First-principles data

With HSE12, we obtain for the (100) facet of SrInAlTe₄ (P4/nbm) (8.2 Å slab) a calculated band gap of 2.53 eV. With hybrid DFT (HSE06), we obtain for the (100) facet of SnGe₂ (I4̄m2) (8.4 Å slab, dangling bonds saturated with H) a calculated band gap of 1.03 eV. With DFT (PBEsol), we obtain for Ni₂Al (Pnma) a calculated band gap of 0.00 eV. Calculations on a (110)-oriented film of ytterbium disilicate (Yb₂Si₂O₇) (~11 Å thick, outermost O replaced by S) with hybrid DFT (HSE06) (remark: 4f levels left out) yield a calculated band gap of 5.11 eV. With hybrid DFT (HSE06), we obtain for the (100) facet of barium zincate (BaZnO₂) (Pna2₁) (12.6 Å slab) a calculated band gap of 2.96 eV. Calculations on Ge2SbS3 (P21/m) with hybrid DFT (HSE06) yield a calculated band gap of 0.00 eV. Calculations on the (110) facet of PdTl₂F₆ (Fm3̄m) (12.1 Å slab) with HSE03 yield a calculated band gap of 3.52 eV. With WC, we obtain for the (110) facet of V₅Pd (C2/m) (11.4 Å slab) a calculated band gap of 0.00 eV.